Simulation summary

We ran DFT (r2SCAN) on La2Zn intermetallic (I4/mcm, #140) and found that its density is 6.670 g/cm³, its mean nearest-neighbour distance is 3.082 angstrom, its lattice parameter a is 8.227 angstrom, its c is 5.049 angstrom and its mean La–neighbor distance (15 nearest neighbors) is 3.714 angstrom. When ordered Ga0.75Al0.25As0.25P0.5Sb0.25 (Pmm2, #25) is calculated with PET-OMat-S (machine-learned potential), the enthalpy of formation is -0.33 eV atom⁻¹. We ran PBE+D3(BJ) on Sb substituting for Pb (4-fold site) in PbZnSSe (P3m1) (1 in 8) (remark: doubtful: the moment doesn't fit the electron count, so bands are partly filled on this k-mesh) and found that its M_tot per cell is 0.556 μB and its largest local magnetic moment (spin contribution) is 0.044 μB. When a (001)-oriented surface of body-centered cubic Au (14.9 Å thick film) is calculated with PW91, the electron work function is 4.95 eV. As measured, Au (fcc, Fm-3m) has a work function of 5.47 eV (single crystal, (001) face). We ran DFT-PBE on Cu3 S2 Se2 V1 (Cmm2, #35) and found that its enthalpy of formation is -0.56 eV atom⁻¹. We ran DFT-PBEsol on a (0001) surface slab of AuAg3 intermetallic (≈9 Å thick, Ag → Mg substitution at the outermost Ag sites) and found that its electron work function is 4.24 eV. We ran DFT-PBE on a (11-20)-oriented surface of ordered Sn0.5Ge0.5S0.5Se0.5 (R3m, #160) (6.0 Å thick film) and found that its EA is 3.91 eV. When N_C (next to 3 Si and 1 Ta) in C2 Si1 Ta1 (P63mc, #186) (N doping level: 25%) is calculated with AM05, the DOS within ~0.4 eV of EF is 0.493 states/eV per atom. When VCrO2Cl2 (Pmm2) is calculated with rev-vdW-DF2, the mean atomic volume is 16.0 A^3/atom. When a neutral Si vacancy in stishovite (SiO2) (P42/mnm) (24-atom cell) is calculated with r²SCAN+rVV10 (remark: doubtful: the moment doesn't fit the electron count, so bands are partly filled on this k-mesh), the M_tot per cell is 3.814 μB and the largest local magnetic moment (spin contribution) is 0.512 μB. We ran DFT-PBEsol on Zn_Ga in Ga1 P6 Sb1 (R3m, #160) (at a (0001) biaxial strain of +2% (ordered structure's axes), site fraction 1/4) and found that its substitutional energy is 0.20 eV. When ordered Al0.5Ga0.5Sb0.25As0.75 (Cmm2, #35) is calculated with DFT (r2SCAN), the density is 4.602 g/cm³, the mean nearest-neighbour distance is 2.493 angstrom, the lattice parameter a is 8.197 angstrom, the unit cell dimension b is 8.207 angstrom, the c is 5.791 angstrom and the mean Al–neighbor distance (4 nearest neighbors) is 2.510 angstrom. We ran PET-OMat-S (machine-learned potential) on a (001)-oriented surface of Pd (Fm-3m, #225) (11.6 Å thick film) and found that its surface energy σ is 1.48 J m⁻². Experimentally, Pd (fcc, Fm-3m) has a mean surface energy of 2.1 J/m². When Hf_Nb in ordered LiTa0.5Nb0.5O3 (R3, #146) (1/4 substitution) is calculated with DFT-PBEsol, the theoretical largest gap near EF is 3.440 eV and the theoretical energy gap between occupied and unoccupied states is 0.000 eV. When ordered W0.5Mo0.5Al5 (P312, #149) is calculated with DFT-PBEsol, the DOS within ~0.4 eV of EF is 0.193 states/eV per atom. When a (010)-oriented surface of loellingite FeAs2 (18.0 Å thick film) is calculated with DFT-PBEsol (remark: doubtful: it includes the strain energy of another functional's geometry), the surface energy σ is 1.64 J m⁻².